barium silver fluoride (BaAgF5) in P-1, #2
functional: HISS
remark: doubtful
effective mass of electrons: 3.48 m0

AgCrO3F in C2/m, #12
functional: HSEsol
effective mass of electrons: 2.87 m0

silver gold mercury sulfide (AgAu3Hg4S4) in P-1, #2
functional: r2SCAN
effective mass of electrons: 0.27 m0

Mo3S4Te2 in Cm, #8
functional: vdW-DF2
remark: doubtful
effective mass of electrons: 0.98 m0

Mg6SSe5 in C2/m, #12
functional: AM05
remark: doubtful
effective mass of electrons: 0.29 m0

TlCdFBr2 in P21/m, #11
functional: LDA
effective mass of electrons: 0.49 m0

Lu3TeSe2H3 in R32
functional: r2SCAN
effective mass of electrons: 0.25 m0

LiTlCl4 in C2/m, sheet, 1 layer
functional: rVV10
effective mass of electrons: 0.57 m0

LaYO2Te in I4mm, #107
functional: rVV10
effective mass of electrons: 4.14 m0

mercuric oxide in C2/c, #15
functional: PBEsol+D3
effective mass of electrons: 0.86 m0

Si3CN4 in Pm
functional: PBEsol
effective mass of electrons: 0.51 m0

Ga5ScN6 in C2/m
functional: PBEsol
effective mass of electrons: 0.38 m0

BiSbTe3 in Pmn21, #31, 2D form, 2 monolayers
functional: rVV10
effective mass of electrons: 0.16 m0

Li2H6SO3 in Amm2, #38
functional: PBEsol+D3
effective mass of electrons: 0.43 m0

magnesium copper phosphide (MgCuP) in F-43m, #216
functional: PBEsol
effective mass of electrons: 0.10 m0

Ga2AlB2As5 in R3m, #160
functional: LDA
remark: doubtful: the gap is so narrow that the bands may be inverted
effective mass of electrons: 0.22 m0

VS2N3Cl2 in P-1, #2
functional: r²SCAN+D3(BJ)
remark: doubtful
effective mass of electrons: 4.86 m0

ordered PbTe0.2Se0.8 in P-1, #2
functional: PBEsol
remark: doubtful: the gap is so narrow that the bands may be inverted
effective mass of electrons: 0.11 m0

ordered Cd0.2Zn0.8S0.8Te0.2 in C2, #5
functional: r2SCAN
effective mass of electrons: 0.17 m0

gallium vanadium oxide (Ga2V2O7) in C2/m, #12
functional: r2SCAN
effective mass of electrons: 0.86 m0

cesium lithium magnesium sulfide (CsLiMgS2) in I-4m2, #119
functional: HSE06
effective mass of electrons: 0.45 m0

thallium nitrite in P3121, #152
functional: HSE06
effective mass of electrons: 1.04 m0

hafnium germanate in P4/nbm, #125
functional: HLE16
remark: doubtful
effective mass of electrons: 0.62 m0

Ca2SnS3O in Pmc21, #26
functional: r2SCAN
effective mass of electrons: 0.34 m0

ordered Ga0.75Al0.25As0.875Sb0.125 in Cm, #8
functional: r2SCAN
effective mass of electrons: 0.09 m0

ordered Cs0.5Rb0.5Na2As0.75P0.25 in Fmm2, #42
functional: rMS-RPBEl
effective mass of electrons: 0.15 m0

bismuth telluride in Pnma, #62, 2D form, 1 ML
functional: rVV10
remark: doubtful
effective mass of electrons: 0.12 m0

thallium zinc chloride (TlZnCl3) in C2/m, #12
functional: r²SCAN+SOC
effective mass of electrons: 0.79 m0

Ga2Te5 in C2/m
functional: PBEsol+D3(BJ)
effective mass of electrons: 0.45 m0

Ba3RaTe4 in Pm-3m
functional: r²SCAN+rVV10
effective mass of electrons: 0.38 m0

aluminum thiophosphate in C2/m, #12, 2D form, 1 ML
functional: rVV10
effective mass of electrons: 0.49 m0

aluminum selenide (Al2Se5) in C2/m, #12
functional: N12-SX
effective mass of electrons: 0.29 m0